Calculated properties

CuMg (Pm-3m) was studied in PBEsol, where its D_calc equals 4.874 g/cm3, its ⟨d_NN⟩ equals 2.689 Å, its unit-cell edge length a equals 3.105 Å and its ⟨d⟩ from the Mg site to its 8 NNs equals 2.689 Å. Within PBEsol, phosphorus pentasulfide (Fdd2) is found to have a D_calc of 2.149 g/cm3, a ⟨d_NN⟩ of 2.001 Å, a unit-cell edge length a of 9.666 Å, a length of lattice vector b of 21.11 Å, a c of 6.735 Å and an average S-site bond length (first coordination sphere) of 2.088 Å. Measurements on P2S5 (P-1) find a density of 2.03 g/cm³ (298 K). Within PBEsol, Na6CS (P-6m2) is found to have a D_calc of 1.785 g/cm3, a ⟨d_NN⟩ of 2.643 Å, a unit-cell edge length a of 4.779 Å, a c of 8.562 Å and a ⟨d⟩ from the S site to its 11 NNs of 3.078 Å. Al5BAs6 (P3m1) was studied in r2SCAN, where its D_calc equals 3.843 g/cm3, its ⟨d_NN⟩ equals 2.361 Å, its unit-cell edge length a equals 3.908 Å, its c equals 19.45 Å and its average As-site bond length (first coordination sphere) equals 2.404 Å. Within PBEsol, rock salt germanium carbide (Fm-3m) is found to have a D_calc of 6.859 g/cm3, a ⟨d_NN⟩ of 2.172 Å, a unit-cell edge length a of 4.344 Å and a shortest Ge–X distance (X any atom) of 2.172 Å. Within PBEsol, Nb2O5 (Cmmm) is found to have a D_calc of 4.597 g/cm3, a ⟨d_NN⟩ of 1.929 Å, a unit-cell edge length a of 3.826 Å, a length of lattice vector b of 13.03 Å, a c of 3.853 Å and a ⟨d⟩ from the Nb site to its 6 NNs of 1.987 Å. When Nb2O5 (phase not stated) is measured, the density is 4.7 g/cm³. Au2S (Cmcm) was studied in PBE, where its D_calc equals 9.056 g/cm3, its ⟨d_NN⟩ equals 2.371 Å, its unit-cell edge length a equals 4.593 Å, its length of lattice vector b equals 9.328 Å, its c equals 7.293 Å and its average Au-site bond length (first coordination sphere) equals 2.510 Å. In experiments on Au2S (cubic, Pn-3m), the density is 11 g/cm³ (298 K). Sr2WReO6 (Fm-3m) was studied in PBEsol, where its D_calc equals 8.549 g/cm3, its ⟨d_NN⟩ equals 2.131 Å, its unit-cell edge length a equals 7.928 Å and its ⟨d⟩ from the W site to its 6 NNs equals 1.957 Å. Within rVV10, SnPt2ReS8 (Cm) is found to have a D_calc of 6.371 g/cm3, a ⟨d_NN⟩ of 2.441 Å, a unit-cell edge length a of 22.74 Å, a length of lattice vector b of 3.596 Å, a c of 6.308 Å and a ∠(a, c) of the conventional cell of 106.0 °. Within r2SCAN, Cd5PbS6 (Cm) is found to have a D_calc of 4.949 g/cm3, a ⟨d_NN⟩ of 2.561 Å, a unit-cell edge length a of 7.246 Å, a length of lattice vector b of 12.83 Å, a c of 7.372 Å and a ∠(a, c) of the conventional cell of 109.7 °. Within PBEsol, Y2Co2O3S3 (P-4m2) is found to have a D_calc of 5.021 g/cm3, a ⟨d_NN⟩ of 2.123 Å, a unit-cell edge length a of 3.604 Å, a c of 11.20 Å and a ⟨d⟩ from the Co site to its 5 NNs of 2.010 Å. Within PBE, Pb2ZrSnO6 (P4/mmm) is found to have a D_calc of 8.347 g/cm3, a ⟨d_NN⟩ of 2.241 Å, a unit-cell edge length a of 5.857 Å, a c of 4.178 Å and a ⟨d⟩ from the Sn site to its 6 NNs of 2.068 Å.